HfO2 in the tetragonal P42/nmc phase with 6.25% barium and 12.5% niobium substitution on the cation sublattice, no applied stress, one SQS realization with cell contents Hf26Nb4Ba2O64 / r2SCAN+rVV10 (remark: the tetragonal cell is distorted, and is tetragonal only on average; the cell is held, and may deform if free) / effective polar phonon frequency: 253 cm⁻¹